Computed values

formula	case	method	remark	average inclination of the tails to the substrate normal [°]
clean GaN(10-10) surface	ordered monolayer of the phosphonic acid C12H27O3P (R-PO(OH)2 → RPO3H* + H*, R = dodecyl, H* on a surface anion), 4.06 molecules/nm², 2 per cell	rev-vdW-DF2	this kind of calculation missed its lab check; such tilts were far too large; protons moved, so the layer isn't quite the equation's product	43
clean RuAl(110) surface	ordered monolayer of the amine C6H7N (R-NH2 → RNH2*, R = phenyl), 3.99 molecules/nm², 2 per cell	rev-vdW-DF2	this kind of calculation missed its lab check; r2SCAN+rVV10's magnetism here may be an artefact; such tilts were far too large	62
rutile TiO2, clean (110) surface	ordered monolayer of the phosphonic acid C18H39O3P (R-PO(OH)2 → RPO3H* + H*, R = octadecyl, H* on a surface anion), 5.23 molecules/nm², 2 per cell	rev-vdW-DF2	this kind of calculation missed its lab check; sensitive to the slab's thickness; such tilts were far too large; not every molecule is bonded to the surface; protons moved, so the layer isn't quite the equation's product	25
hydroxylated (0001) surface of α-quartz SiO2 (geminal silanols, 9.7 OH/nm²)	ordered monolayer of the aminosilane C10H12F5NSi (O-H* + R-SiMe2(NMe2) → O-SiMe2R* + HNMe2, R = pentafluorophenyl), 1.95 molecules/nm², 2 per cell	rev-vdW-DF2	this kind of calculation missed its lab check; such tilts were far too large	50.5
bare θ-TaN(0001), Ta termination	ordered monolayer of the carboxylic acid C7H6O2 (R-COOH → RCOO* + ½ H2, R = phenyl), 3.84 molecules/nm², 2 per cell	rev-vdW-DF2	this kind of calculation missed its lab check; such tilts were far too large; a carboxylate has bent over, and binds through its carbon too; a ring has leant over, and binds through its carbons	40.5
diamond(111) fully terminated by H, one H per top-layer C atom	ordered monolayer of the alkene C10H20 (C-H* + R-CH=CH2 → C-CH2CH2R*, R = octyl), 5.21 molecules/nm², 2 per cell	rev-vdW-DF2	this kind of calculation missed its lab check; such tilts were far too large	19.5
clean NiAl(110) surface	ordered monolayer of the thiol C7H8S (R-SH → RS* + ½ H2, R = benzyl), 3.46 molecules/nm², 2 per cell	rev-vdW-DF2	this kind of calculation missed its lab check; such tilts were far too large	48
bare Au(111) surface	ordered monolayer of the carboxylic acid C13H23F3O2 (R-COOH → RCOO* + ½ H2, R = 12,12,12-trifluorododecyl), 3.92 molecules/nm², 2 per cell	rev-vdW-DF2	this kind of calculation missed its lab check; such tilts were far too large; without the herringbone reconstruction	44
clean RuO2(110) surface	ordered monolayer of the alcohol C8H18O (R-OH → RO* + H*, R = octyl, H* on a surface anion), 3.4 molecules/nm², 2 per cell	rev-vdW-DF2	this kind of calculation missed its lab check; r2SCAN+rVV10's magnetism here may be an artefact; such tilts were far too large; without spin, though the layer may be magnetic	51.5
bare β-Ga2O3(010)	ordered monolayer of the sulfonic acid C10H5F17O3S (R-SO3H → RSO3* + H*, R = 1H,1H,2H,2H-perfluorodecyl, H* on a surface anion), 2.91 molecules per nm², 2 per cell	rev-vdW-DF2	this kind of calculation missed its lab check; such tilts were far too large	41.5
bare Ru(0001) surface	ordered monolayer of the phosphonic acid C10H6F17O3P (R-PO(OH)2 → RPO3H* + ½ H2, R = 1H,1H,2H,2H-perfluorodecyl), 3.17 molecules/nm², 2 per cell	rev-vdW-DF2	this kind of calculation missed its lab check; such tilts were far too large	37.5